Si substituting for Al at the Σ3 (112)[1-10] symmetric tilt grain boundary in L12 Al3Sc, substituting for Al 3.4 Å from the boundary plane, one solute atom per 1.64 nm²
functional: r2SCAN
remark: not checked against measurements
segregation energy from substitutional solution in the Al3Sc bulk (negative when the solute is bound): -0.22 eV